Calculated properties

* bare monoclinic-phase HfO2 (-111) substrate, F atom (in CF; bonded to C) of reacted CF2 (split into CF (on Hf and O) and F (on Hf)), coverage 0.76 per nm²: r2SCAN ΔSCF on r2SCAN+rVV10 geometries (remark: not checked against measurements; other products may be lower) chemical shift ΔEb of the fluorine 1s binding energy relative to fluorine bonded to carbon in CF2 vapour -3.29 eV, ΔBE_initial(F 1s) vs. F bonded to C in CF2(g) -1.28 eV, F 1s BE shift due to final-state effects, referenced to F bound to C in CF2 vapor -2.01 eV